DFT results

F7 Hf1 Rb3 (P4/mbm), species: RbF, start: crystal by r²SCAN (remark: the crystal is unstable) => mean energy to give off all its RbF as a solid 0.41 eV per formula unit of RbF